{"formula": "monoclinic K₂UTe₃ (potassium uranium telluride)", "sg": "C2/m", "xc": "PBE", "density [g/cm³]": 4.98, "energy above competing phases [meV/atom]": -97, "cohesive energy [eV/atom]": 3.49}
{"formula": "SiBr2", "sg": "P-1", "xc": "r2SCAN+D4", "formation energy [eV/atom]": -0.67}
{"formula": "cubic Nd₃Zn₃Ge₄ (neodymium zinc germanide)", "sg": "I4̄3d", "xc": "r2SCAN+rVV10", "remark": "4f moments left out", "magnetic moment [μB/atom]": 0.00}
{"formula": "rhombohedral intermetallic UMo₄Ir₁₅", "sg": "R3̄m", "case": "compare: mixture", "xc": "PBEsol against the same mixture", "energy in PBEsol above the mixture of its competing phases [meV per atom]": 38}
{"formula": "chalcopyrite CuBSe₂", "xc": "r²SCAN", "density [g/cm³]": 5.71, "energy above competing phases [meV/atom]": 42, "cohesive energy [eV/atom]": 3.97}
{"formula": "Hg4SeF6", "sg": "Fd-3m", "xc": "r²SCAN", "magnetic moment [μB/atom]": 0.00}
{"formula": "monoclinic LiBe₂MoO₄ (lithium beryllium molybdenum oxide)", "sg": "P2/c", "xc": "r2SCAN+U", "density [g/cm³]": 4.60, "energy above competing phases [meV/atom]": 121}
{"formula": "trigonal NaUAsO₆", "sg": "P312", "xc": "r²SCAN", "formation energy [eV/atom]": -2.20}
{"formula": "cubic Rb₂NiCl₆ (rubidium nickel chloride)", "sg": "Fm3̄m", "xc": "r²SCAN", "density [g/cm³]": 3.10, "energy above competing phases [meV/atom]": -4, "cohesive energy [eV/atom]": 2.97}
{"formula": "hexagonal LuIr₃B (lutetium iridium boride)", "sg": "P6̄m2", "xc": "r²SCAN", "magnetic moment [μB/atom]": 0.00}
{"formula": "EuNi2Ru2B4", "sg": "P42mc", "xc": "PBE", "shear modulus [GPa]": 70, "Young's modulus [GPa]": 188}
{"formula": "tetragonal K₃Zn₂F₇ (potassium zinc fluoride)", "sg": "I4/mmm", "xc": "r²SCAN", "calculated least direct gap [eV]": 6.32}